First-principles data

- SrAuP (P6_3/mmc, hexagonal): DFT-PBEsol elastic modulus C44 34.58 GPa, Hill-averaged Poisson ratio 0.252, isotropic aggregate VP 4.101 km/s, transverse sound velocity vt of the polycrystalline aggregate 2.363 km/s, θD^el 276.7 K
- Mo2Co3Ag2 (R3m, rhombohedral): DFT-PBEsol cell volume per atom 13.7 A^3/atom
- alpha-rhombohedral B, +2.4% biaxial strain in the (11-20) plane: hybrid DFT (HSE06) theoretical band gap Eg 1.93 eV; vs experiment: unstrained B (phase not stated): band gap 1.53 eV (298 K)
- W8Pt (I4/mmm, tetragonal): DFT (LDA) theoretical band gap Eg 0.00 eV
- AuIn2Bi (R3m, rhombohedral): mTASK theoretical band gap Eg 0.00 eV
- chloranil (C6Cl4O2), +4.5% biaxial strain in the (001) plane, other dimensions held: HSE06+D3 average distance from each atom to its closest neighbor 1.414 Å, shortest Cl–neighbor distance in the first coordination shell 1.685 Å, maximum distance from Cl to its first-shell neighbors 1.686 Å
- RbYbS2 (P63/mmc): MS2 (remark: 4f levels left out) hole effective mass (harmonic mean over directions) 0.656 m_0
- H3S2 (P1, triclinic): HSE06+D3(BJ) theoretical band gap Eg 4.98 eV
- Pt7Cu (Fm-3m, cubic), at 5 GPa: HSE12 theoretical band gap Eg 0.00 eV
- CoNiAl (P3m1, trigonal): DFT (LDA) cell volume per atom 11.4 A^3/atom
- Co6Sn5Al (Cmmm, orthorhombic), spins alternating (001) planes: r2SCAN+rVV10 (remark: doubtful: it includes the strain energy of another functional's geometry) relative energy (reference: run with ferromagnetic initial moments) 67.35 meV per Co atom
- GaB2P3 (Imm2, orthorhombic): DFT-PBEsol E_form -0.29 eV/atom
- RbBrI6 (R-3m, rhombohedral): DFT (r2SCAN) (remark: doubtful) median energy of optical excitations 3.101 eV
- Xe (P6_3/mmc, hexagonal), at 4 GPa: rev-vdW-DF2 cell volume per atom 41.4 A^3/atom
- PdPt2NiGe2 (P3m1, trigonal), at 1.5 GPa: N12 cell volume per atom 14.4 A^3/atom
- FeSiO3 (Pmma, orthorhombic): r2SCAN+rVV10 mass per unit volume 3.609 g/cc, average distance from each atom to its closest neighbor 1.701 Å, cell parameter a 9.932 Å, b lattice parameter 2.883 Å, c 4.240 Å, mean Fe-site bond distance (CN = 4) 1.973 Å; vs experiment: FeSiO3 (orthoferrosilite (enstatite type), Pbca): density 3.998 g/cm³ (298 K, X-ray diffraction)